Calculated properties

## SiC [#186], C-site F impurity at the basal 90° Shockley partial dislocation with Si core, 4H polytype, Burgers vector 1/3⟨1-100⟩, line along ⟨11-20⟩, glide plane (0001), core structure: glide set, with the single-period reconstruction, one defect per 12.3 Å of line
r2SCAN results
distance from F to its nearest atom (at the core, charge +1): 1.71 Å
Löwdin charge of F (at the core, charge +1): -0.43 e
distance of its best site from the core's centre (charge +1): 1.1 Å
excess Voronoi volume of its best site in the clean core (charge +1): -0.3 %